* B27 TiSi(001) slab, 7.5 Å thick layer: LDA workfunction 4.20 eV
* TaVP2(100) slab (space group Imm2), 9.6 Å thick layer: PBE workfunction 4.70 eV
* K2NiF4-type Cs2AgF4(001) slab (space group I4/mmm), 22.2 Å thick layer: r²SCAN workfunction 4.42 eV
* InAlAs2 (space group P-3m1), (10-10) surface, 6.7 Å film: PBEsol+D3(BJ) workfunction 5.05 eV
* Co2AsSb (space group Cm), (010) surface, 11.0 Å film: LDA workfunction 4.99 eV
* SnO, In(Sn) center in a sheet, x_In = 5.56%: PBE+D3(BJ) workfunction 4.53 eV
* ZrTiSi2(100) slab (space group P21/m), 5.1 Å thick layer: r²SCAN workfunction 3.72 eV
* HfNb2(11-20) slab (space group P-3m1), 9.4 Å thick layer: r2SCAN+rVV10 workfunction 4.60 eV
* AlCu, slab cut parallel to the (100) plane, around 9 angstroms thick, outermost aluminum swapped out for titanium: r²SCAN workfunction 3.67 eV
* WMoTe4, freestanding sheet: rSCAN workfunction 4.59 eV
* TaW2, slab cut parallel to the (10-10) plane, roughly 8 Å in thickness, corresponding to a {211} face of the cubic parent: PBE workfunction 4.26 eV
* GaSn(100) slab (space group I-4m2), 16.6 Å thick layer: PBE workfunction 4.10 eV